At the MS-PBEl level, a neutral H interstitial in AlGa in R-3m (under -1.5% of biaxial strain in the (0001) plane ({111} on the underlying cubic axes), 32-atom cell, Al-rich) (remark: doubtful: it includes the strain energy of another functional's geometry) shows a formation energy of 1.0 eV.

According to r²SCAN+rVV10, NbW2 in Cmmm, no. 65 has a density of states within about 0.2 eV of the Fermi level of 0.417 states/eV per atom.

At the r²SCAN level, Pd substituting for Y (8-fold site) in Y5Si3 in P63/mcm (10% Pd) shows a lattice constant a of 8.416 Å, a lattice constant c of 6.181 Å, a mean distance from the doped site to its 8 nearest neighbours of 2.909 Å and a change in volume per atom of -3.757 %.

At the LDA level, BaSrSO in I-4m2, no. 119 shows a mean electron effective mass of 0.44 electron masses.

According to DSH, Sb substituting for Se in Cd3SeTe2 in Cc (1 in 6) has a calculated widest gap near the Fermi level of 1.001 eV and a calculated gap between filled and empty levels of 0.000 eV.

At the HSE level, a neutral Te interstitial in La3Bi2Te in Immm (30-atom cell, from the pure elements) (remark: doubtful: it includes the strain energy of another functional's geometry) shows a formation energy of 1.3 eV.

At the r²SCAN+SOC level, Ta2RuN3 in P-62m shows a formation energy of -0.9 eV per atom.

According to r²SCAN, a (100) film of Zr2PdH2 (about 8 Å thick, with F for the outermost H) has a density of states within about 0.2 eV of the Fermi level of 0.696 states/eV per atom.

At the HSE level, the Ag2Cu2TeO6 (0 1 0) surface in C2/m, no. 12 (thickness t = 4.4 Å) (remark: not the ground state) shows an electron affinity of 4.6 eV.

According to r²SCAN, Sn6SiGe7 in R3m, no. 160 has a lattice constant a of 4.275 Å and a lattice constant c of 73.68 Å.

At the HSEsol level, CsAlSe2 in C2/c shows a calculated smallest direct gap of 3.623 eV and a hole mass (harmonic mean over directions) of 1.469 m_e.

According to GGA-PBEsol, substitutional selenium on the fluorine site (2-fold site) in a sheet of PtOF2 (1 out of 16) has a calculated gap between filled and empty levels of 0.070 eV.

At the LDA level, Sr5Au2Ga in Fmmm, no. 69 shows a density of states within about 0.4 eV of the Fermi level of 0.810 states/eV per atom.

At the HISS+SOC level, the (100) surface of Si2GeSn in P2/m (20.0 Å film, hydrogen-capped) shows a calculated smallest direct gap of 0.799 eV.

At the GGA-PBEsol level, GdCo4B in P6/mmm, no. 191 shows a density of states within about 0.4 eV of the Fermi level of 1.184 states/eV per atom, a spin polarisation near the Fermi level of -45.65 % and a largest spin moment on one atom of 6.867 μB.

According to PBEsol+SOC, a neutral sodium vacancy in K2NaFeF6 in Fm-3m, no. 225 (40-atom host supercell) has a net spin moment of the cell of 18.98 μB, a largest spin moment on one atom of 4.130 μB and a largest orbital moment on one atom, in size of 0.014 μB.